First-principles data

Formula, Space group, Theory, Result
KHgCoCl5, C2/c, r²SCAN+U+rVV10, field gradient Vzz (K) 1.51 ×10²¹ V/m²; field gradient's asymmetry (K) 0.24; quadrupole coupling size (K) 2.20 MHz; highest NQR line (K) 1.11 MHz; field gradient Vzz (Co) -1.80 ×10²¹ V/m²; field gradient's asymmetry (Co) 0.83
Mn₃MgBr₈, #166, r²SCAN+U+rVV10, computed band gap 3.67 eV
AlGa₂Sc₆, #189, r2SCAN meta-GGA, mean Bader charge (Sc) 1.19 e; mean Bader charge (Ga) -2.26 e; mean Bader charge (Al) -2.63 e
SnAl₅Sr₃Ba₂, #187, r2SCAN meta-GGA, interband ε2 (3 eV) 13; interband ε2 (5 eV) 4.4
KNaCmTaO₅, #129, r2SCAN meta-GGA, formation energy -2.92 eV/atom
Cu₄Ba₃As₄, #12, r2SCAN meta-GGA, volume 23.7 Å³/atom
In₄Mg₄La₅, #87, r2SCAN meta-GGA, field gradient Vzz (Mg) 0.86 ×10²¹ V/m²; field gradient's asymmetry (Mg) 0.27; quadrupole coupling size (Mg) 4.13 MHz; highest NQR line (Mg) 1.22 MHz; field gradient Vzz (In) 6.78 ×10²¹ V/m²; field gradient's asymmetry (In) 0.71
C₁₀H₁₃NO₆, #1, r²SCAN+rVV10, distance to the next valence band 0.02 eV
Pd₁₅Mn₄Sc, #123, r2SCAN meta-GGA, nearest neighbours (Mn–Pd) 2.75 Å; nearest neighbours (Pd–Pd) 2.75 Å; nearest neighbours (Sc–Pd) 2.77 Å
Mg2Ru2SnGe, P4mm, r2SCAN meta-GGA, absorption of a small sphere in water (400 to 700 nm) 17 μm²/μm³; absorption of a small sphere in water (700 to 1350 nm) 3.9 μm²/μm³
Ti4ON, I41md, r2SCAN meta-GGA, resistivity times mean free path along worst axis 22.8 ×10⁻¹⁶ Ω m²
FrNa₂Be₆B₅O₁₅, #5, r2SCAN meta-GGA, hole mass (at 12° from [10−1]) 6.3 m_e; hole mass (at 20° from the normal to the ab plane) 15 m_e; hole mass (along b) 34 m_e